Computed values

1. β-Si₃N₄(101̄0) with 1.5 × 10¹⁴ H atoms/cm² adsorbed on the previously clean surface, cell area 1.32 nm²: r2SCAN+rVV10 mean Bader charge (added H bonded to 1 N) 0.45 e, mean H-N bond length (added H bonded to 1 N) 1.019 Å
2. m-HfO₂, W-on-Hf substitution complexed with a C-on-O substitution, charge -1, spin 1/2, on the O site with 4 Hf at a mean 2.20 Å, about C1 symmetry, nucleus: W with 1 C at 1.85 Å and 6 O at 2.00 to 2.71 Å, part of the defect and with the most spin: PBEsol on HSE06 geometries net spin on the atom (in its Voronoi cell) 0.718 electrons
3. cubic BN (F-43m) with Sn on 6.25% of the B sites (5.3×10²¹ cm⁻³), periodic array of neutral dopants, at the undoped r2SCAN lattice, no spin-orbit coupling: HSE06 on r2SCAN geometries (remark: not checked against measurements) band velocity relative to the undoped band's (corrected for the array's band folding, at the Fermi surface) 0.88, spectral weight kept by the unfolded band (at the Fermi surface) 76 %, share of the band on Sn (at the Fermi surface) 18 %, share of the band on the replaced atom before doping (at the Fermi surface) 4.0 %
4. α-cristobalite SiO₂(101) slab terminated by 4.9 single Si–OH groups per nm² of surface, etch step (*O)HfF3 + HF(g) + H2O(g) → *OH + HfF4(g) + H2O(g) (HF breaking the last Hf-O back bond, with H2O as the proton's relay; once the site has reacted with 2 HF; Hf in place of the reacting Si atom; the site also has a dative bond to *OH), in-plane cell area of 1.63 nm²: RPBE//r2SCAN+rVV10 (remark: r2SCAN+rVV10 missed its lab check on barriers; a barrierless path may exist; a higher saddle may lie on the way; the reference surface relaxed to a lower form; the saddle covers only a later part of the step; the saddle covers only part of the step) reverse barrier (from the adsorbed products) 0.83 eV
5. AlH(CH₃)₂* dissociation to Al(CH₃)₂* and H* on the Al/Sc-terminated Al₃Sc(111) surface at a preadsorbed Br coverage of 8.6 nm⁻², A = 1.16 nm²: optB88-vdW//rev-vdW-DF2 (remark: the same calculation in rev-vdW-DF2 missed its lab check on clean surfaces' barriers; the saddle has no imaginary mode on a rigid slab; it binds differently on the clean surface) energy of the transition state less that on the clean surface, both relative to the gas 0.71 eV
6. N₂H₄ on anatase TiO₂(101) with a fluorinated surface of 5.2 terminal F and 5.2 bridging F per nm², associative (non-dissociative) adsorption at 0.86 nm⁻²: ωB97M-V//r2SCAN+rVV10 (remark: not checked against measurements) adsorption energy (negative if bound) -0.86 eV
7. MoS₂, struck S lattice atom, 2H stacking, CN = 3 (Mo), 150-atom cell, 0 K, cell parameters from r2SCAN+rVV10, launched about 3° from a bond line but away from the bonded atom, 98° off the nearest bond, 133° to c, miss distance 0.2 Å from the S atom 4.8 Å in front, one MD trajectory, 9.09 eV PKA: r2SCAN molecular dynamics potential energy over the perfect crystal's (at 38.71 fs) 6.91 eV, potential energy over the perfect crystal's (at 58.43 fs) 8.11 eV, potential energy over the perfect crystal's (at 90.28 fs) 8.14 eV, potential energy over the perfect crystal's (at 132.75 fs) 7.23 eV, potential energy over the perfect crystal's (at 196.45 fs) 7.31 eV, potential energy over the perfect crystal's (at 297.31 fs) 7.47 eV
8. bixbyite In₂O₃, Zn-on-In substitution complexed with an Al-on-In substitution, charge -1, on the In site with 6 O at 2.18 Å and the In site with 6 O at 2.13 to 2.23 Å, atom: Zn with 6 O at 2.06 to 2.35 Å, part of the defect: HSE06 ΔSCF on r2SCAN geometries (remark: such values missed their lab check, which had only other elements) core-level Zn 2p binding-energy shift (relative to Zn on In's site at charge -1) 0.16 eV